Relaxed structures from a DFT study of interstitial V at the perfect 60° dislocation in Si (Fd-3m)

They can include metastable forms and reference structures, such as a clean host or a free molecule. Learned potentials proposed many of the starting structures, and made any amorphous part.

The defect in the dipole's cell (Si576V, charge +2, net moment 3 μB), relaxed in r2SCAN:
577
Lattice="18.2425 -18.9558 -1.0481 21.6862 18.9558 0.6063 0 0 15.3992" pbc="T T T"
Si 23.822 -0.405 -0.182
Si 25.964 0.441 -0.192
Si 17.628 -2.761 -0.061
Si 19.825 -16.204 0.006
Si 22.111 -15.403 0.02
Si 20.049 -6.721 0.05
Si 22.261 -5.926 0.048
Si 15.478 -3.595 0.006
Si 22.103 -3.561 -0.034
Si 24.312 -2.742 -0.014
Si 15.578 -15.405 0.051
Si 15.644 -13.053 0.131
Si 22.274 -13.035 0.069
Si 24.549 -12.273 0.11
Si 17.859 -12.243 0.084
Si 17.893 -9.884 0.104
Si 24.592 -9.879 0.108
Si 20.106 -9.084 0.08
Si 13.501 -6.826 0.144
Si 26.836 -6.656 0.122
Si 15.644 -5.948 0.086
Si 29.068 -3.325 0.138
Si 11.3 -3.178 0.141
Si 13.543 -9.144 0.173
Si 26.849 -9.082 0.167
Si 29.091 -5.777 0.186
Si 11.34 -9.859 0.341
Si 31.509 -2.69 0.345
Si 10.894 -0.93 0.33
Si 9.128 -6.139 0.48
Si 32.233 -0.392 0.454
Si 38.804 -0.436 0.509
Si 34.56 0.32 0.516
Si 6.913 -6.777 0.602
Si 9.145 -3.854 0.587
V 32.721 2.126 0.718
Si 35.073 2.738 0.721
Si 4.992 -2.746 0.753
Si 30.74 3.88 0.841
Si 33.027 6.793 0.874
Si 5.437 -0.412 0.967
Si 7.712 0.31 1.037
Si 1.151 0.409 0.97
Si 30.815 6.16 1.013
Si 29.026 0.9 1.144
Si 8.402 2.619 1.132
Si 28.592 9.874 1.137
Si 10.844 3.288 1.341
Si 10.841 5.741 1.296
Si 26.429 6.823 1.341
Si 13.086 9.056 1.314
Si 26.395 9.141 1.309
Si 24.302 13.067 1.348
Si 28.621 3.145 1.369
Si 17.676 5.91 1.433
Si 24.29 5.936 1.397
Si 13.094 6.63 1.36
Si 19.886 6.707 1.432
Si 19.836 9.07 1.4
Si 15.342 9.856 1.373
Si 22.046 9.875 1.376
Si 22.097 12.234 1.394
Si 15.391 12.251 1.371
Si 17.665 13.012 1.411
Si 24.46 15.417 1.417
Si 15.622 2.723 1.496
Si 22.307 2.745 1.544
Si 17.83 3.545 1.516
Si 24.455 3.584 1.478
Si 17.838 15.379 1.46
Si 20.122 16.179 1.472
Si 13.977 -0.457 1.674
Si 20.539 -0.415 1.727
Si 16.116 0.387 1.663
Si 22.716 0.404 1.736
Si 27.171 -0.308 1.763
Si 18.769 -15.395 1.945
Si 18.755 -3.569 1.88
Si 25.535 -3.505 1.945
Si 14.378 -2.807 1.926
Si 20.94 -2.762 1.87
Si 16.535 -16.248 1.983
Si 18.934 -13.036 2.002
Si 21.173 -12.236 1.995
Si 21.221 -9.869 2.005
Si 16.797 -9.097 2.035
Si 23.459 -9.082 2.022
Si 16.738 -6.743 2.011
Si 23.418 -6.703 1.986
Si 18.923 -5.929 1.967
Si 25.653 -5.889 2.024
Si 12.365 -3.904 2.046
Si 27.777 -2.619 2.005
Si 14.578 -12.261 2.069
Si 14.61 -9.921 2.093
Si 27.973 -9.926 2.111
Si 30.227 -6.627 2.137
Si 12.437 -6.186 2.122
Si 32.516 -5.889 2.242
Si 10.235 -9.155 2.307
Si 32.643 -3.5 2.287
Si 34.995 -2.777 2.347
Si 31.127 0.676 2.293
Si 10.231 -6.855 2.366
Si 8.126 -2.95 2.546
Si 35.533 -0.452 2.466
Si 37.793 0.371 2.457
Si 5.864 -5.96 2.55
Si 5.94 -3.634 2.647
Si 33.951 3.62 2.659
Si 10.848 -0.897 2.775
Si 31.67 2.965 2.792
Si 34.049 5.955 2.76
Si 2.194 -0.401 2.897
Si 4.481 0.404 2.935
Si 8.57 -0.669 2.958
Si 4.955 2.741 2.993
Si 29.703 6.844 2.982
Si 29.695 9.146 3.034
Si 7.301 3.463 3.059
Si 7.42 5.854 3.092
Si 27.542 6.054 3.246
Si 9.709 6.595 3.197
Si 11.962 9.895 3.221
Si 25.305 9.938 3.227
Si 12.15 2.623 3.322
Si 14.286 5.874 3.306
Si 16.52 6.689 3.345
Si 23.186 6.727 3.321
Si 16.482 9.069 3.308
Si 23.135 9.082 3.295
Si 18.72 9.855 3.325
Si 18.775 12.223 3.334
Si 25.344 12.263 3.259
Si 21.015 13.024 3.33
Si 25.546 2.792 3.423
Si 14.397 3.492 3.385
Si 21.174 3.557 3.449
Si 27.627 3.729 3.391
Si 21.004 5.915 3.364
Si 21.194 15.384 3.388
Si 23.436 16.217 3.371
Si 12.692 0.305 3.502
Si 18.992 2.746 3.463
Si 17.223 -0.425 3.63
Si 19.386 0.399 3.623
Si 23.92 -0.395 3.685
Si 26.086 0.486 3.69
Si 22.106 -3.557 3.816
Si 17.636 -2.767 3.795
Si 24.321 -2.743 3.84
Si 19.825 -16.2 3.861
Si 15.454 -15.429 3.893
Si 22.107 -15.395 3.87
Si 22.273 -13.03 3.919
Si 17.843 -12.251 3.933
Si 20.102 -9.086 3.929
Si 20.049 -6.721 3.896
Si 15.643 -5.955 3.941
Si 22.263 -5.924 3.897
Si 15.489 -3.601 3.851
Si 11.222 -2.997 3.856
Si 15.631 -13.077 3.972
Si 24.547 -12.268 3.958
Si 17.889 -9.89 3.954
Si 24.592 -9.876 3.956
Si 26.849 -9.079 4.016
Si 13.514 -6.868 4.048
Si 26.837 -6.654 3.971
Si 29.088 -5.769 4.032
Si 29.074 -3.318 3.983
Si 13.547 -9.178 4.052
Si 11.341 -9.899 4.193
Si 31.498 -2.647 4.187
Si 32.08 -0.313 4.226
Si 9.137 -6.093 4.319
Si 34.412 0.4 4.331
Si 6.923 -6.75 4.444
Si 9.137 -3.795 4.412
Si 38.818 -0.439 4.373
Si 5.016 -2.747 4.62
Si 34.906 2.72 4.557
Si 33.02 6.747 4.734
Si 1.142 0.415 4.817
Si 30.765 3.821 4.804
Si 5.538 -0.423 4.858
Si 30.801 6.119 4.865
Si 7.882 0.288 4.975
Si 8.434 2.624 4.993
Si 28.595 9.898 4.983
Si 26.418 6.861 5.135
Si 26.392 9.172 5.129
Si 10.858 3.296 5.2
Si 10.848 5.745 5.15
Si 24.292 5.942 5.241
Si 13.098 6.633 5.211
Si 13.088 9.057 5.166
Si 15.343 9.856 5.225
Si 22.047 9.875 5.227
Si 15.393 12.249 5.224
Si 22.099 12.236 5.247
Si 24.308 13.063 5.209
Si 15.612 2.723 5.343
Si 28.694 2.971 5.338
Si 24.44 3.588 5.335
Si 17.673 5.906 5.285
Si 19.885 6.704 5.286
Si 19.836 9.069 5.253
Si 17.667 13.007 5.262
Si 17.84 15.372 5.316
Si 24.475 15.417 5.281
Si 20.122 16.178 5.322
Si 22.296 2.75 5.389
Si 17.827 3.539 5.367
Si 13.845 -0.503 5.497
Si 16.012 0.376 5.498
Si 20.549 -0.416 5.559
Si 22.712 0.408 5.553
Si 18.76 -3.572 5.733
Si 20.943 -2.763 5.72
Si 27.239 -0.327 5.682
Si 16.498 -16.237 5.803
Si 18.744 -15.402 5.788
Si 18.925 -13.042 5.85
Si 21.166 -12.241 5.846
Si 23.415 -6.708 5.836
Si 18.931 -5.93 5.818
Si 12.294 -3.736 5.809
Si 25.536 -3.513 5.798
Si 14.381 -2.811 5.763
Si 14.597 -12.271 5.922
Si 21.217 -9.873 5.855
Si 16.804 -9.093 5.886
Si 23.456 -9.087 5.872
Si 16.748 -6.739 5.862
Si 12.389 -6.061 5.937
Si 25.65 -5.895 5.876
Si 27.783 -2.644 5.861
Si 14.632 -9.946 5.953
Si 27.974 -9.92 5.96
Si 30.227 -6.618 5.985
Si 10.241 -9.143 6.143
Si 32.515 -5.874 6.087
Si 32.639 -3.481 6.122
Si 10.224 -6.839 6.204
Si 34.986 -2.763 6.188
Si 31.364 0.646 6.233
Si 35.468 -0.429 6.253
Si 37.754 0.381 6.285
Si 5.881 -5.954 6.405
Si 8.188 -2.95 6.42
Si 29.086 0.872 6.41
Si 5.984 -3.625 6.511
Si 33.998 3.629 6.532
Si 31.82 2.924 6.62
Si 34.078 5.953 6.627
Si 2.175 -0.398 6.729
Si 4.443 0.416 6.747
Si 4.952 2.747 6.835
Si 29.699 6.863 6.822
Si 8.772 -0.726 6.916
Si 7.3 3.479 6.9
Si 7.419 5.865 6.938
Si 29.7 9.162 6.874
Si 9.709 6.602 7.046
Si 27.559 3.895 7.146
Si 27.498 6.177 7.06
Si 23.141 9.084 7.146
Si 11.962 9.902 7.07
Si 25.323 9.912 7.087
Si 25.363 12.249 7.115
Si 12.153 2.592 7.181
Si 14.394 3.482 7.238
Si 14.283 5.867 7.159
Si 21.013 5.913 7.215
Si 16.516 6.685 7.197
Si 23.196 6.731 7.171
Si 16.479 9.066 7.159
Si 18.717 9.853 7.176
Si 18.772 12.22 7.186
Si 21.01 13.022 7.18
Si 21.186 15.381 7.237
Si 23.421 16.222 7.214
Si 18.995 2.745 7.314
Si 25.552 2.788 7.258
Si 21.179 3.553 7.304
Si 17.221 -0.42 7.446
Si 12.755 0.278 7.425
Si 23.817 -0.407 7.52
Si 19.398 0.399 7.455
Si 25.955 0.44 7.51
Si 17.628 -2.762 7.639
Si 19.815 -16.203 7.704
Si 22.104 -15.403 7.719
Si 20.048 -6.723 7.749
Si 22.26 -5.928 7.748
Si 15.478 -3.596 7.706
Si 22.103 -3.563 7.666
Si 24.312 -2.743 7.686
Si 15.481 -15.432 7.758
Si 15.639 -13.082 7.831
Si 22.273 -13.035 7.768
Si 24.548 -12.273 7.81
Si 17.844 -12.249 7.785
Si 17.891 -9.89 7.804
Si 24.593 -9.878 7.807
Si 20.102 -9.086 7.78
Si 13.502 -6.829 7.843
Si 26.841 -6.653 7.821
Si 15.643 -5.949 7.785
Si 29.091 -3.31 7.84
Si 11.301 -3.178 7.841
Si 13.543 -9.147 7.871
Si 26.85 -9.079 7.867
Si 29.094 -5.764 7.885
Si 11.344 -9.876 8.039
Si 31.532 -2.642 8.048
Si 10.895 -0.93 8.03
Si 9.13 -6.142 8.18
Si 38.799 -0.43 8.209
Si 32.231 -0.338 8.151
Si 34.502 0.393 8.215
Si 6.913 -6.774 8.301
Si 9.146 -3.856 8.286
Si 34.951 2.727 8.422
Si 4.992 -2.747 8.454
Si 30.78 3.852 8.553
Si 33.026 6.774 8.573
Si 5.438 -0.412 8.667
Si 7.712 0.31 8.737
Si 1.147 0.41 8.67
Si 30.812 6.136 8.696
Si 8.402 2.619 8.831
Si 28.592 9.878 8.835
Si 29.038 0.909 8.856
Si 28.638 3.158 9.04
Si 10.844 3.288 9.041
Si 10.842 5.741 8.995
Si 26.433 6.822 9.037
Si 13.087 9.058 9.014
Si 26.396 9.14 9.008
Si 24.302 13.066 9.048
Si 17.676 5.91 9.133
Si 24.293 5.936 9.097
Si 13.094 6.631 9.059
Si 19.887 6.707 9.132
Si 19.836 9.069 9.1
Si 15.342 9.861 9.073
Si 22.046 9.875 9.076
Si 22.097 12.234 9.094
Si 15.389 12.257 9.07
Si 17.664 13.016 9.11
Si 24.46 15.417 9.117
Si 15.623 2.723 9.196
Si 22.308 2.745 9.246
Si 17.831 3.545 9.217
Si 24.456 3.584 9.178
Si 17.834 15.383 9.16
Si 20.119 16.184 9.172
Si 13.977 -0.457 9.374
Si 20.539 -0.415 9.429
Si 16.116 0.387 9.363
Si 22.716 0.404 9.437
Si 27.178 -0.302 9.457
Si 18.755 -15.399 9.643
Si 18.756 -3.568 9.579
Si 25.54 -3.503 9.643
Si 14.378 -2.807 9.625
Si 20.94 -2.762 9.569
Si 16.517 -16.242 9.662
Si 18.931 -13.039 9.698
Si 21.17 -12.238 9.694
Si 21.22 -9.871 9.704
Si 16.799 -9.095 9.734
Si 23.458 -9.082 9.722
Si 16.739 -6.742 9.71
Si 23.419 -6.703 9.685
Si 18.924 -5.928 9.666
Si 25.653 -5.887 9.722
Si 12.366 -3.905 9.745
Si 27.781 -2.613 9.699
Si 14.581 -12.257 9.762
Si 14.615 -9.92 9.792
Si 27.974 -9.925 9.81
Si 30.228 -6.624 9.834
Si 12.438 -6.187 9.82
Si 32.516 -5.883 9.945
Si 10.239 -9.161 10.003
Si 32.639 -3.495 9.981
Si 34.988 -2.768 10.044
Si 31.161 0.699 9.97
Si 10.233 -6.86 10.066
Si 35.51 -0.44 10.128
Si 8.127 -2.951 10.245
Si 37.775 0.377 10.152
Si 5.864 -5.962 10.251
Si 5.94 -3.636 10.347
Si 31.767 2.925 10.387
Si 33.962 3.622 10.365
Si 10.848 -0.898 10.475
Si 34.062 5.95 10.467
Si 2.194 -0.401 10.594
Si 4.481 0.405 10.634
Si 8.57 -0.67 10.657
Si 4.954 2.741 10.689
Si 29.707 6.85 10.662
Si 29.696 9.149 10.729
Si 7.301 3.464 10.757
Si 7.42 5.855 10.791
Si 27.548 6.056 10.944
Si 9.709 6.596 10.896
Si 11.962 9.898 10.92
Si 25.307 9.936 10.927
Si 12.15 2.623 11.021
Si 14.286 5.874 11.005
Si 16.52 6.689 11.045
Si 23.188 6.727 11.02
Si 16.481 9.07 11.007
Si 23.136 9.081 10.995
Si 18.72 9.855 11.024
Si 18.775 12.222 11.031
Si 25.345 12.262 10.959
Si 21.014 13.024 11.029
Si 25.555 2.792 11.122
Si 14.397 3.492 11.084
Si 27.637 3.731 11.068
Si 21.006 5.914 11.064
Si 21.193 15.384 11.085
Si 23.435 16.218 11.069
Si 12.692 0.305 11.202
Si 18.994 2.746 11.164
Si 21.177 3.557 11.151
Si 17.222 -0.424 11.33
Si 19.386 0.399 11.324
Si 23.926 -0.394 11.386
Si 26.095 0.485 11.385
Si 22.107 -3.556 11.514
Si 17.636 -2.767 11.495
Si 24.322 -2.742 11.537
Si 19.829 -16.201 11.55
Si 15.461 -15.429 11.596
Si 22.109 -15.395 11.567
Si 22.274 -13.029 11.616
Si 17.844 -12.25 11.631
Si 20.103 -9.085 11.627
Si 20.05 -6.72 11.595
Si 15.643 -5.955 11.64
Si 22.264 -5.924 11.596
Si 15.489 -3.601 11.551
Si 11.222 -2.998 11.555
Si 15.632 -13.076 11.666
Si 24.547 -12.268 11.657
Si 17.89 -9.889 11.652
Si 24.593 -9.875 11.655
Si 13.546 -9.179 11.749
Si 26.849 -9.079 11.715
Si 13.514 -6.868 11.747
Si 26.837 -6.654 11.669
Si 29.089 -5.768 11.729
Si 29.076 -3.317 11.679
Si 11.341 -9.901 11.897
Si 31.499 -2.642 11.89
Si 32.077 -0.305 11.913
Si 9.137 -6.094 12.016
Si 34.41 0.4 12.013
Si 6.924 -6.753 12.145
Si 9.137 -3.796 12.11
Si 38.815 -0.44 12.058
Si 5.016 -2.747 12.319
Si 34.916 2.72 12.259
Si 30.731 3.837 12.309
Si 33.021 6.743 12.429
Si 1.14 0.415 12.514
Si 5.538 -0.423 12.556
Si 30.796 6.124 12.555
Si 7.882 0.289 12.674
Si 8.434 2.625 12.692
Si 28.597 9.894 12.682
Si 10.847 5.745 12.849
Si 26.422 6.86 12.834
Si 26.393 9.171 12.829
Si 10.858 3.295 12.899
Si 24.294 5.943 12.942
Si 13.098 6.632 12.91
Si 13.088 9.057 12.864
Si 15.343 9.855 12.925
Si 22.047 9.875 12.926
Si 15.392 12.248 12.921
Si 22.098 12.236 12.945
Si 24.307 13.063 12.909
Si 15.612 2.723 13.043
Si 28.704 2.984 13.035
Si 24.45 3.59 13.033
Si 17.672 5.906 12.984
Si 19.885 6.704 12.985
Si 19.835 9.069 12.951
Si 17.667 13.006 12.96
Si 17.84 15.369 13.004
Si 24.475 15.417 12.979
Si 20.121 16.176 13.019
Si 22.303 2.751 13.09
Si 17.827 3.539 13.066
Si 13.845 -0.503 13.196
Si 16.011 0.376 13.198
Si 20.55 -0.416 13.259
Si 22.714 0.408 13.252
Si 18.761 -3.571 13.433
Si 20.944 -2.762 13.419
Si 27.254 -0.326 13.379
Si 16.53 -16.247 13.481
Si 18.767 -15.399 13.486
Si 18.931 -13.039 13.545
Si 21.171 -12.238 13.545
Si 23.415 -6.706 13.535
Si 18.932 -5.93 13.517
Si 12.293 -3.736 13.508
Si 25.534 -3.511 13.495
Si 14.381 -2.81 13.463
Si 14.601 -12.268 13.614
Si 21.219 -9.871 13.554
Si 16.805 -9.093 13.584
Si 23.458 -9.085 13.572
Si 16.748 -6.738 13.561
Si 12.389 -6.06 13.637
Si 25.651 -5.894 13.574
Si 27.783 -2.647 13.554
Si 14.63 -9.941 13.652
Si 27.973 -9.921 13.659
Si 30.226 -6.621 13.682
Si 10.24 -9.137 13.841
Si 32.515 -5.882 13.789
Si 32.643 -3.488 13.812
Si 10.222 -6.835 13.903
Si 34.993 -2.776 13.884
Si 35.482 -0.444 13.914
Si 31.384 0.671 13.936
Si 37.766 0.372 13.981
Si 5.881 -5.955 14.105
Si 8.188 -2.95 14.119
Si 29.099 0.887 14.113
Si 5.984 -3.626 14.211
Si 31.729 3.05 14.163
Si 34.008 3.64 14.233
Si 34.076 5.967 14.337
Si 2.174 -0.397 14.425
Si 4.442 0.416 14.445
Si 4.954 2.747 14.533
Si 29.7 6.856 14.519
Si 8.771 -0.726 14.615
Si 7.301 3.478 14.599
Si 7.419 5.864 14.637
Si 29.701 9.158 14.575
Si 9.709 6.602 14.745
Si 27.573 3.899 14.848
Si 27.498 6.181 14.765
Si 23.14 9.084 14.845
Si 11.962 9.9 14.769
Si 25.323 9.913 14.786
Si 25.362 12.249 14.814
Si 12.152 2.592 14.88
Si 14.393 3.482 14.938
Si 14.282 5.867 14.858
Si 21.013 5.913 14.914
Si 16.516 6.684 14.896
Si 23.196 6.731 14.87
Si 16.479 9.064 14.858
Si 18.717 9.852 14.875
Si 18.772 12.22 14.884
Si 21.01 13.021 14.879
Si 21.187 15.381 14.934
Si 23.422 16.222 14.912
Si 18.995 2.745 15.012
Si 25.561 2.791 14.962
Si 21.179 3.553 15.002
Si 17.221 -0.42 15.146
Si 12.755 0.279 15.125
Si 19.397 0.399 15.154
